With GGA-PBE, we obtain for tetragonal NbZrCrN₃ (I4mm) (-0.5% biaxial strain in the (001) plane) a magnetization M of 0.00 μ_B/atom. Calculations on hexagonal TaSe₂ (P6₃/mmc) with PBE+D3(BJ) yield a near-Fermi-level density of states (DOS, window half-width ≈ 0.2 eV) of 0.775 states/eV per atom. With WC, we obtain for trigonal ZrSi₃C₂Ge₂ (P3m1) a near-Fermi-level density of states (DOS, window half-width ≈ 0.2 eV) of 0.311 states/eV per atom. With PET-OMat-S (machine-learned potential), we obtain for hexagonal AgGeN (P6₃mc) a lowest optical-branch frequency at the BZ center (negative for an imaginary mode) of -49.41 cm^-1.